Calculated properties

* a-SiO$_{2}$ with an OH site density of 4.1 sites/nm², reaction O-H* + Ru(EtCp)2 → O-Ru(EtCp)* + EtCpH (Ru(EtCp)2 = bis(ethylcyclopentadienyl)ruthenium) at a full inhibitor layer of benzoic acid (bound by PhCOOH + OH* → C7H5O2* + H2O; 3.4 per nm²), less one molecule per cell,, surface cell area 1.45 nm²: r²SCAN+rVV10 (remark: one patch of a glass that a learned potential made; the slab has a lower form) Bader charge of the reacting O atom at the transition state -1.44 e, Bader charge of the reacting H atom at the transition state 0.43 e, Bader charge of the reacting Ru atom at the transition state 0.81 e, Bader charge of the reacting C atom at the transition state -0.18 e
* clean TiN (100) facet, reaction Ru(tmm)(CO)3 → Ru(tmm)(CO)2* + CO* (Ru(tmm)(CO)3 = tricarbonyl(trimethylenemethane)ruthenium) at a full inhibitor layer of 1-hexyne (bound by BuCCH → C6H9* + ½ H2; 5.6 per nm²), less one molecule per cell,, supercell area 1.78 nm², p$_{gas}$ = 10 Pa: transition-state theory on rev-vdW-DF2//r²SCAN+rVV10 (remark: not checked against measurements; from a constrained structure, not a true saddle; the top may be a constrained point on the way into the layer; with estimated vibrations) Arrhenius activation energy of the reaction from the adsorbed state (250 °C) 0.83 eV, log10 of the rate constant of the reaction from the adsorbed state in s⁻¹ (250 °C) 4.0, log10 of the reverse rate constant in s⁻¹ (250 °C) 10.0, log10 of the forward rate per site in s⁻¹, ignoring the reverse reaction (250 °C) -5.9
* a-HfO$_{2}$ with an OH site density of 6.7 sites/nm², reaction [C6H4N3]* + HfCp(NMe2)3 → NMe2* + [C6H4N3]Hf(C5H5)(NMe2)2* (HfCp(NMe2)3 = (cyclopentadienyl)tris(dimethylamido)hafnium) at a full inhibitor layer of benzotriazole (bound by benzotriazole + OH* → C6H4N3* + H2O; 4.2 per nm²), surface cell area 1.19 nm²: optB88-vdW//r²SCAN+rVV10 (remark: not checked against measurements; a product has no bond to the surface, and might desorb; one patch of a glass that a learned potential made) reaction energy (from the separated reactants to the adsorbed products) -0.83 eV
* clean (111) facet of Cu, reaction RuO4 → RuO3* + O* at a full inhibitor layer of butyl(dimethylamino)dimethylsilane (bound by SiMe2(nBu)(NMe2) → SiC8H20N* + ½ H2; 1.3 per nm²), surface cell area 1.48 nm²: r²SCAN+rVV10 (remark: not checked against measurements) transition-state energy (relative to the separated reactants) -3.01 eV, activation barrier (from the adsorbed state) 1.07 eV, shift of the transition-state energy by the inhibitor (inhibited less uninhibited surface, each at its best site) -0.20 eV, reaction energy (from the separated reactants to the adsorbed products) -3.16 eV